Calculated properties

Compound, System, Theory, Remark, Harmonic wavenumber [cm^-1]
amorphous SiO2 surface model (OH coverage = 4.1 nm⁻²), "band of the Si-O stretch of OH bonded to Si (the lower in wavenumber of 2 such; one mode per cell) at the reacting site before the step O-H* + O-Hf(NEtMe)3* → (O)2Hf(NEtMe)2* + HNEtMe (earlier: Hf(NEtMe)4 binds at O-H and loses NEtMe as HNEtMe), 1.5 nm² cell", GGA-PBEsol, "such values missed their lab check in r2SCAN+rVV10; one small patch, and a learned potential made the glass; less sure, as it couples to atoms that were held", 893